First-principles data

We ran r²SCAN on the ordered ZnSiSb₁.₉₃₇₅As₀.₀₆₂₅ (401̄) surface (space group C2) (remark: may be polar) and found that its surface formation energy is 0.70 J m-2.
We ran r2SCAN+rVV10 on the Ag₃BiTe₄ (100) surface (space group P2/m) (remark: perhaps lowered by a distortion) and found that its surface formation energy is 0.38 J m-2.
We ran HSE on thortveitite-type YPS and found that its calculated band gap is 6.60 eV.
We ran r²SCAN on CaLa₂SnO₆ (space group R3) and found that its calculated band gap is 4.34 eV.
We ran r²SCAN on the (10-11) surface of SrPd2Pt3 (space group P6/mmm) and found that its surface formation energy is 1.62 J m-2.
When Y₄HgS₂ (space group Cmcm) is calculated with GGA-PBEsol, the ΔE_f is -1.45 eV atom⁻¹.
We ran r2SCAN+rVV10 on Ba3SrTi4O12 (space group I4mm) and found that its ΔE_f is -3.49 eV atom⁻¹.
When Y₁₁Al₂₀MoO₄₈ (space group F222) is calculated with r2SCAN0, the cell volume per atom is 10.6 Å3/atom.
When BaCu₂Te₂ (space group Pnma) is calculated with HSE, the calculated band gap is 1.24 eV.
When the Co₁₉Si₈B₄ (111̄) surface (space group C2) is calculated with r²SCAN, the surface formation energy is 2.42 J m-2.
When Sn3SiO8 (space group P3221) is calculated with r²SCAN, the bulk elastic modulus is 20 GPa.
When Rb₂PrCl₅ (space group Pnma) is calculated with r2SCAN+rVV10, the crystal density is 3.46 g/cc and the energy above the lowest-energy combination of other phases is -45 meV atom⁻¹.